Computed values

Q: What does r2SCAN meta-GGA give for the neutral V(C) defect in Al4C4Hf (P-3m1)?
A: The vacancy-induced change in total magnetic moment is 0.00 μB.